Calculated properties

Calculations on the band of the N-H stretch of hydrogen-bonded NH bonded to Hf and Si (one mode per cell) at the reacting site after the step N-H* + HfCp(NMe2)3 → N-Hf(C5H5)(NMe2)2* + HNMe2 on β-Si3N4(0001) with 6.0 NH2 and 6.0 NH per nm² (1.5 nm² cell) with r²SCAN+rVV10 (remark: such values missed their lab check in r2SCAN+rVV10; the product may have lower forms; rough for a hydrogen-bonded group) yield an anharmonic wavenumber ν̃_anh (Morse approximation) of 3164 cm⁻¹. With rev-vdW-DF2//r²SCAN+rVV10, we obtain for the ligand transfer F* + SiCl2(CH3)2 → Cl* + SiFCl(CH3)2, which hands Cl to a top Ti atom (originally bonded to 4 O and 2 F) on anatase TiO2(101) covered with 10.3 F per nm² (1.16 nm² supercell) (remark: r2SCAN+rVV10 missed its lab check on barriers; includes a rearrangement after desorption) an Ea,overall (largest rise from any state to a later one, incl. desorption) of 1.26 eV. Calculations on an O atom (of a hydroxyl; neighbours Ga at 1.87 Å (which has 3 O), Zn at 2.03 Å (4 O), Zn at 2.15 Å (4 O); H at 1.020 Å; 1.02 Å from the defect) at an O vacancy holding two H (charge +2; as one H on metal and a hydroxyl; the missing O was bonded to 2 Ga and 1 Zn; nearest metals Ga at 1.8 Å, Ga at 1.9 Å, Zn at 2.3 Å, Zn at 2.7 Å and Zn at 3.6 Å) in amorphous Ga-Zn oxide (Ga:Zn = 1:2) with LAK on r²SCAN geometries (remark: such values missed their lab check; a learned potential made the glass; the sign means little, as η is near 1) yield a C_Q (e²qQ/h) of ¹⁷O of 4.32 MHz and an asymmetry ηQ of the quadrupole coupling tensor of 0.94. Calculations on an isolated system of one neutral potassium atom and one neutral gold atom (lowest electronic state found, relative to the separated-atom limit) with scalar-relativistic PBE0 (remark: not checked against measurements) yield an interaction energy at a separation of 0.7 Å of 677.3 eV, an interaction energy at a separation of 0.8 Å of 402.3 eV, an interaction energy at a separation of 0.9 Å of 245.7 eV, an interaction energy at a separation of 1 Å of 154.8 eV, an interaction energy at a separation of 1.1 Å of 99.73 eV and an interaction energy at a separation of 1.2 Å of 65.01 eV.